First-principles data

1. yttrium oxyorthogermanate (Y2GeO5) in C2/c, monoclinic, (100)-oriented surface: HSE06, as a correction to r2SCAN (remark: about 0.7 eV more on a face of like energy) depth of the HSE06 conduction band minimum below the vacuum level 1.31 eV, HSE06 ionisation potential (IP) 7.10 eV